{"formula": "CuGa2AsTe2", "sg": "I-4m2", "xc": "r²SCAN+rVV10, harmonic", "RMS displacement of Te along one axis at 298 K (r2SCAN+rVV10) [Å]": 0.0962}
{"formula": "VFeAs2", "sg": "P21/m", "xc": "DFT-r2SCAN", "density [g/cm^3]": 6.99, "energy above the lowest-energy combination of other phases [meV atom⁻¹]": 35, "cohesive energy of the solid [eV atom⁻¹]": 4.12, "Fermi-level density of states [per eV per atom]": 0.49}